The neutral Hf self-interstitial in orthorhombic Hf₄SiN₂ (Cmcm) (42-atom cell, from the pure elements) was studied in DFT-HSE06 (remark: doubtful: it includes the strain energy of another functional's geometry), where its formation energy equals 8.21 eV.
Within DFT-r2SCAN, a neutral Pd vacancy (site 2 of 5) in Pd14AuBi (P4/mmm) (32-atom cell, from the pure elements) is found to have a formation energy of 1.40 eV.
Within DFT-PBEsol, a neutral Ge monovacancy (site 6 of 6) in triclinic Sn₄Ge₃ (P1) (28-atom cell, Sn-rich) is found to have a formation energy of 1.56 eV.
Within MACE-MPA-0 (machine-learned potential), a neutral O interstitial in ScZr2InN (P4/mmm) (30-atom cell, from the pure elements) (remark: doubtful) is found to have a formation energy of -4.01 eV.
A neutral Si monovacancy (site 1 of 8) in triclinic Sn₃Ge₃Si₈ (P1) (42-atom cell, from the pure elements) was studied in vdW-DF-cx (remark: doubtful: it includes the strain energy of another functional's geometry), where its formation energy equals 2.57 eV.
Within BEEF-vdW, a neutral Co vacancy in CoAgCu6 (P4/mmm) (32-atom cell, from the pure elements) (remark: doubtful: it includes the strain energy of another functional's geometry) is found to have a formation energy of 0.42 eV.
Within DFT (LDA), a neutral Ga monovacancy in tetragonal GaTlLi₂Se₄ (I4̄) (64-atom cell, from the pure elements) (remark: doubtful: it includes the strain energy of another functional's geometry) is found to have a formation energy of 4.13 eV.
A neutral Pt antisite on the Ru site in rhombohedral PtRu (R3̄m) (32-atom cell, Pt-rich) was studied in PET-OMat-S (machine-learned potential), where its formation energy equals -0.16 eV.
Within DFT-r2SCAN, a neutral K interstitial in KNaPdS2 (Cmc21) (50-atom cell, from the pure elements) is found to have a formation energy of 0.67 eV.
Within DFT-PBEsol, a neutral Zr vacancy (site 2 of 2) in Zr8ZnN4 (P-1) (26-atom cell, from the pure elements) (remark: doubtful: it relaxed to a cell whose proportions differ from the given one's by over 8%) is found to have a formation energy of 3.81 eV.
Within MACE-MPA-0 (machine-learned potential), a neutral As monovacancy (site 3 of 3) in rhombohedral Al₄Ga₃As₇ (R3) (28-atom cell, from the pure elements) is found to have a formation energy of 3.31 eV.
A neutral Co-on-Sb antisite in CoNiInSb (Pmma) (32-atom cell, from the pure elements) was studied in SOGGA11 (remark: doubtful: it includes the strain energy of another functional's geometry), where its formation energy equals 2.13 eV.
Within PET-MAD-S 1.6 (machine-learned potential), a neutral Ru antisite on the vanadium site (next to 8 V) in cubic RuV₇ (Im3̄m) (32-atom cell, Ru-rich) is found to have a formation energy of -1.41 eV.
Within r2SCAN+rVV10, a neutral F monovacancy in trigonal VMnInF₆ (P312) (27-atom cell, from the pure elements) (remark: doubtful: it includes the strain energy of another functional's geometry) is found to have a formation energy of 4.55 eV.
Within SevenNet-l3i5 (machine-learned potential), a neutral Ge monovacancy (site 11 of 11) in monoclinic SnGe₁₁ (Pm) (24-atom cell, Sn-rich) is found to have a formation energy of 1.50 eV.
Within DFT-r2SCAN, a neutral Ru monovacancy in tetragonal Ru₂WTa₃ (P4/mmm) (24-atom cell, from the pure elements) is found to have a formation energy of 2.21 eV.
The neutral O self-interstitial in cubic Cu₃Ba₄O₆Se (Im3̄m) (28-atom cell, from the pure elements) was studied in DFT-r2SCAN, where its formation energy equals -0.72 eV.
Within r2SCAN+SOC, the neutral Cd self-interstitial in rhombohedral Cd₇Se₆Te (R3m) (42-atom cell, from the pure elements) (remark: doubtful: it includes the strain energy of another functional's geometry) is found to have a formation energy of 1.97 eV.
A neutral Fe antisite on the Zn site in hexagonal GaZnFe₄C₂ (P6̄m2) (32-atom cell, from the pure elements) was studied in OFR2 (remark: doubtful: it includes the strain energy of another functional's geometry), where its formation energy equals 0.55 eV.
Within DFT-HSE06, a neutral Ti vacancy (8-fold site) in Ti5Ta5Si6 (Amm2) (32-atom cell, from the pure elements) (remark: doubtful: it includes the strain energy of another functional's geometry) is found to have a formation energy of 2.86 eV.
Within r2SCAN-L, neutral H in an interstitial position in orthorhombic Al₄RuNbTi₂ (Pmmm) (32-atom cell, from the pure elements) (remark: doubtful: it includes the strain energy of another functional's geometry) is found to have a formation energy of 0.17 eV.
Within DFT-HSE06, a neutral Pb monovacancy in rhombohedral SnPbLa₂O₆ (R3) (40-atom cell, from the pure elements) (remark: doubtful: it includes the strain energy of another functional's geometry) is found to have a formation energy of 2.35 eV.
A neutral Si monovacancy in tetragonal Fe₂CaSiP (I4mm) (25-atom cell, from the pure elements) was studied in MS1 (remark: doubtful: it includes the strain energy of another functional's geometry), where its formation energy equals 1.19 eV.
Within DFT (LDA), the neutral Ni self-interstitial in monoclinic NiTi₄Zr₃Si₈ (Pm) (32-atom cell, from the pure elements) (remark: doubtful: it includes the strain energy of another functional's geometry) is found to have a formation energy of -1.00 eV.